Simulation summary

- elementary step CH₃C(O)NCH₂* + O* → CH₃C(O)NCH* + OH* on Ru(0001): harmonic transition-state theory on RPBE//rev-vdW-DF2 log10 of the forward rate constant in s⁻¹ (200 °C, per site at unit coverages) -3.1, log10 of the forward rate constant in s⁻¹ (300 °C, per site at unit coverages) -0.3, log10 of the forward rate constant in s⁻¹ (400 °C, per site at unit coverages) 1.8, log10 of the backward rate constant in s⁻¹ (300 °C, per site at unit coverages) 5.1